Calculated properties

At the PBEsol0 level, Cd4F3H5 (space group P-43m) (remark: doubtful: it includes the strain energy of another functional's geometry) shows a formation energy referenced to the Fm-3m phases of CdF2 and CdH2 of -18.88 meV per atom.